Simulation summary

PBEsol (partly with r2SCAN force constants) + T-matrix and Boltzmann transport gives Br substituting for O (Br_{O}) in ZnInGaO4 (space group R3m) (1 × 10²⁰ cm⁻³ defects of charge +1 on oxygen sites surrounded by 1 Ga and 3 Zn, ordered structural model, phonon scattering by carriers ignored, mean over crystal directions) (remark: the same calculation in r2SCAN missed its lab check on dopants that give free carriers; the real, disordered material conducts heat much less well) a lattice thermal conductivity at 300 K (with only the defect's mass change) of 21.0 W/(m K).

r2SCAN + T-matrix and Boltzmann transport gives an interstitial Co atom (Co_{i}) in 4H-SiC (4H stacking, charge +1, 2 unpaired electrons, free carriers not scattering phonons, defect concentration 1×10²⁰ /cm³, mean over directions) (remark: this method missed its lab check on dopants that give free carriers; the defect's scattering is probably a little low; leaves out scattering by the defect's spin or reorientation) a lattice thermal conductivity at 300 K (free paths limited by boundaries to 20 nm) of 24.6 W/(m K), a lattice thermal conductivity at 300 K (free paths limited by boundaries to 100 nm) of 52.1 W/(m K) and a lattice thermal conductivity at 300 K (free paths limited by boundaries to 1000 nm) of 92.9 W/(m K).

PBEsol (partly with r2SCAN force constants) + T-matrix and Boltzmann transport predicts that H on O's site in monoclinic ZrO2 (space group P21/c) (threefold O site, charge -1, no free-carrier scattering, 1e20 defects/cm³, averaged over directions) (remark: the same calculation in r2SCAN missed its lab check on dopants that give free carriers; the defect's scattering is probably a little low; the change in the bonds probably reaches beyond the atoms calculated; the host's anharmonic force constants fit less well than usual; rough, as an atom is too loosely held to be harmonic; sensitive to a small gap between the defect's levels) has a lattice thermal conductivity at 300 K (with only the defect's force-constant change) of 8.97 W/(m K).

PBEsol (partly with r2SCAN force constants) + T-matrix and Boltzmann transport gives an interstitial Fe atom (Fe_{i}) in α-Al2O3 (charge state 0, 2 unpaired spins, defect concentration 1e20 cm⁻³) (remark: the same calculation in r2SCAN missed its lab check; leaves out scattering by the defect's spin or reorientation; may not be converged in the phonon mesh) a lattice thermal conductivity at 300 K (perpendicular to c) of 23.9 W/(m K) and a lattice thermal conductivity at 300 K (along c) of 25.2 W/(m K).

r2SCAN + T-matrix and Boltzmann transport predicts that Co on Ga's site in zinc-blende GaSb (space group F-43m) (charge -1, 3 unpaired electrons, no free-carrier scattering, 1e20 defects/cm³) (remark: this method missed its lab check on dopants that give free carriers; leaves out scattering by the defect's spin or reorientation) has a lattice thermal conductivity at 300 K (with only the defect's mass change) of 35.9 W/(m K).

PBEsol (partly with r2SCAN force constants) + T-matrix and Boltzmann transport gives Sb substituting for Se (Sb_{Se}) in ZnSe (q = -1, defect density 1×10²⁰ cm⁻³, without phonon-carrier scattering) (remark: the same calculation in r2SCAN missed its lab check on dopants that give free carriers; the defect's scattering is probably a little low; the change in the bonds probably reaches beyond the atoms calculated) a lattice thermal conductivity at 300 K (free paths limited by boundaries to 20 nm) of 3.45 W/(m K), a lattice thermal conductivity at 300 K (free paths limited by boundaries to 100 nm) of 6.74 W/(m K) and a lattice thermal conductivity at 300 K (free paths limited by boundaries to 1000 nm) of 11.8 W/(m K).

PBEsol (partly with r2SCAN force constants) + T-matrix and Boltzmann transport gives interstitial Mg in wurtzite AlN (space group P63mc) (neutral, 1e20 defects/cm³, averaged over directions) (remark: the same calculation in r2SCAN missed its lab check) a lattice thermal conductivity at 300 K (free paths limited by boundaries to 20 nm) of 21.2 W/(m K), a lattice thermal conductivity at 300 K (free paths limited by boundaries to 100 nm) of 37.0 W/(m K) and a lattice thermal conductivity at 300 K (free paths limited by boundaries to 1000 nm) of 59.3 W/(m K).

PBEsol (partly with r2SCAN force constants) + T-matrix and Boltzmann transport predicts that Sr substituting for In (Sr_{In}) in InP (q = -1, defect density 1×10²⁰ cm⁻³, without phonon-carrier scattering) (remark: the same calculation in r2SCAN missed its lab check on dopants that give free carriers; the defect's scattering is probably a little low) has a lattice thermal conductivity at 300 K (with only the defect's force-constant change) of 16.9 W/(m K).

HSE06 (partly with r2SCAN force constants) + T-matrix and Boltzmann transport gives Pb substituting for In (Pb_{In}) in InAs (q = +1, no scattering by free electrons or holes) (remark: the same calculation in r2SCAN missed its lab check on dopants that give free carriers; the defect's scattering is probably a little low) a lattice thermal conductivity at 300 K (1e17 defects/cm³) of 27.2 W/(m K), a lattice thermal conductivity at 300 K (1e18 defects/cm³) of 27.1 W/(m K), a lattice thermal conductivity at 300 K (1e19 defects/cm³) of 25.5 W/(m K), a lattice thermal conductivity at 300 K (1e20 defects/cm³) of 18.8 W/(m K) and a lattice thermal conductivity at 300 K (1e21 defects/cm³) of 9.31 W/(m K).

PBEsol (partly with r2SCAN force constants) + T-matrix and Boltzmann transport predicts that substitutional Se (Se_{Si}) in Si (charge state q = 0) (remark: the same calculation in r2SCAN missed its lab check; rough, as it's largely extrapolated to long waves; rough, as its electronic state depends on the k-points; the force constants are rough; sensitive to a small gap between the defect's levels) has a lattice thermal conductivity at 300 K (1e21 defects/cm³) of 21.1 W/(m K).

PBEsol (partly with r2SCAN force constants) + T-matrix and Boltzmann transport predicts that C substituting for O (C_{O}) in corundum-type Ga2O3 (charge state -1, 1 unpaired electron, free-carrier scattering neglected, defect concentration 1×10²⁰ cm⁻³, directionally averaged) (remark: the same calculation in r2SCAN missed its lab check on dopants that give free carriers; leaves out scattering by the defect's spin or reorientation; the change in the bonds probably reaches beyond the atoms calculated) has a lattice thermal conductivity at 300 K (with only the defect's mass change) of 15.2 W/(m K).

PBEsol (partly with r2SCAN force constants) + T-matrix and Boltzmann transport gives P substituting for O (P_{O}) in bixbyite In2O3 (space group Ia-3) (q = +3, P relaxed into a vacancy–P_i-like complex, phonon–electron scattering omitted, n_def = 1 × 10^20 cm^-3) (remark: the same calculation in r2SCAN missed its lab check on dopants that give free carriers; the defect's scattering is probably a little low) a lattice thermal conductivity at 300 K (with only the defect's force-constant change) of 6.57 W/(m K).

HSE06 (partly with r2SCAN force constants) + T-matrix and Boltzmann transport predicts that Ce substituting for Ga (Ce_{Ga}) in GaN (q = +1, defect density 1×10²⁰ cm⁻³, without phonon-carrier scattering, orientational average) (remark: the same calculation in r2SCAN missed its lab check on dopants that give free carriers) has a lattice thermal conductivity at 300 K (with only the defect's mass change) of 145 W/(m K).

r2SCAN + T-matrix and Boltzmann transport predicts that an interstitial N atom (N_{i}) in wurtzite BeO (q = -1, defect density 1×10²⁰ cm⁻³, without phonon-carrier scattering, orientational average) (remark: this method missed its lab check on dopants that give free carriers; the defect's scattering is probably a little low) has a lattice thermal conductivity at 300 K (with only the defect's force-constant change, as if it had no mass) of 159 W/(m K).

r2SCAN + T-matrix and Boltzmann transport gives Ag substituting for Zn (Ag_{Zn}) in ZnO (q = -1, defect density 1×10²⁰ cm⁻³, without phonon-carrier scattering, orientational average) (remark: this method missed its lab check on dopants that give free carriers; rough, as an atom is too loosely held to be harmonic) a lattice thermal conductivity at 300 K (with only the defect's mass change) of 42.6 W/(m K).

PBEsol (partly with r2SCAN force constants) + T-matrix and Boltzmann transport predicts that Ta substituting for In (Ta_{In}) in InN (q = +2, defect density 1×10²⁰ cm⁻³, without phonon-carrier scattering, orientational average) (remark: the same calculation in r2SCAN missed its lab check on dopants that give free carriers; from a small supercell, whose images affect the defect strongly; the host's gap nearly or wholly closes in this functional) has a lattice thermal conductivity at 300 K (with only the defect's mass change) of 79.2 W/(m K).

PBEsol (partly with r2SCAN force constants) + T-matrix and Boltzmann transport predicts that an interstitial P atom (P_{i}) in β-Si3N4 (q = +2, 1 unpaired spin, defect density 1e20 cm⁻³, without phonon-carrier scattering) (remark: the same calculation in r2SCAN missed its lab check on dopants that give free carriers; the defect's scattering is probably a little low; leaves out scattering by the defect's spin or reorientation; this method makes the pure crystal's conductivity far too high) has a lattice thermal conductivity at 300 K (perpendicular to c) of 63.9 W/(m K) and a lattice thermal conductivity at 300 K (along c) of 128 W/(m K).

PBEsol (partly with r2SCAN force constants) + T-matrix and Boltzmann transport predicts that Se substituting for O (Se_{O}) in tetragonal rutile SnO2 (neutral, Se relaxed off-center, directionally averaged) (remark: the same calculation in r2SCAN missed its lab check) has a lattice thermal conductivity at 300 K (1e17 defects/cm³) of 38.3 W/(m K), a lattice thermal conductivity at 300 K (1e18 defects/cm³) of 38.1 W/(m K), a lattice thermal conductivity at 300 K (1e19 defects/cm³) of 36.2 W/(m K), a lattice thermal conductivity at 300 K (1e20 defects/cm³) of 26.1 W/(m K) and a lattice thermal conductivity at 300 K (1e21 defects/cm³) of 11.9 W/(m K).

HSE06 (partly with r2SCAN force constants) + T-matrix and Boltzmann transport predicts that an interstitial Au atom (Au_{i}) in GaAs (q = +1, no scattering by free electrons or holes) (remark: the same calculation in r2SCAN missed its lab check on dopants that give free carriers; the defect's scattering is probably a little low; rough, as an atom is too loosely held to be harmonic) has a lattice thermal conductivity at 300 K (1e17 defects/cm³) of 45.9 W/(m K), a lattice thermal conductivity at 300 K (1e18 defects/cm³) of 43.8 W/(m K), a lattice thermal conductivity at 300 K (1e19 defects/cm³) of 34.8 W/(m K), a lattice thermal conductivity at 300 K (1e20 defects/cm³) of 17.5 W/(m K) and a lattice thermal conductivity at 300 K (1e21 defects/cm³) of 5.87 W/(m K).

r2SCAN + T-matrix and Boltzmann transport predicts that W substituting for Ge (W_{Ge}) in rutile GeO2 (q = +2, defect density 1×10²⁰ cm⁻³, without phonon-carrier scattering) (remark: this method missed its lab check on dopants that give free carriers; the defect's scattering is probably a little low) has a lattice thermal conductivity at 300 K (perpendicular to c) of 29.5 W/(m K) and a lattice thermal conductivity at 300 K (along c) of 48.1 W/(m K).

r2SCAN + T-matrix and Boltzmann transport gives vanadium substituting for Mg in MgO (defect charge +1, spin moment 2 μB, phonon-electron scattering not included) (remark: this method missed its lab check on dopants that give free carriers; the defect's scattering is probably a little low; leaves out scattering by the defect's spin or reorientation) a lattice thermal conductivity at 300 K (1e17 defects/cm³) of 53.8 W/(m K), a lattice thermal conductivity at 300 K (1e18 defects/cm³) of 53.7 W/(m K), a lattice thermal conductivity at 300 K (1e19 defects/cm³) of 53.1 W/(m K), a lattice thermal conductivity at 300 K (1e20 defects/cm³) of 48.1 W/(m K) and a lattice thermal conductivity at 300 K (1e21 defects/cm³) of 30.9 W/(m K).

PBEsol (partly with r2SCAN force constants) + T-matrix and Boltzmann transport gives H substituting for P (H_{P}) in zinc-blende BP (off-centre H configuration, q = +2, n_def = 1 × 10^20 cm^-3, phonon–electron scattering omitted) (remark: the same calculation in r2SCAN missed its lab check on dopants that give free carriers; from a small supercell, whose images affect the defect strongly) a lattice thermal conductivity at 300 K (with only the defect's mass change) of 336 W/(m K) and a lattice thermal conductivity at 300 K (with only the defect's force-constant change) of 116 W/(m K).

HSE06 (partly with r2SCAN force constants) + T-matrix and Boltzmann transport predicts that Hf substituting for B (Hf_{B}) in cubic BAs (space group F-43m) (q = -1, Hf relaxed into a vacancy–Hf_i-like complex, phonon–electron scattering omitted, n_def = 1 × 10^20 cm^-3) (remark: the same calculation in r2SCAN missed its lab check on dopants that give free carriers; may not be converged in the phonon mesh; rough, as its electronic state depends on the k-points; rough, as a distortion around the defect is nearly unstable) has a lattice thermal conductivity at 300 K (free paths limited by boundaries to 20 nm) of 12.0 W/(m K), a lattice thermal conductivity at 300 K (free paths limited by boundaries to 100 nm) of 19.7 W/(m K) and a lattice thermal conductivity at 300 K (free paths limited by boundaries to 1000 nm) of 25.4 W/(m K).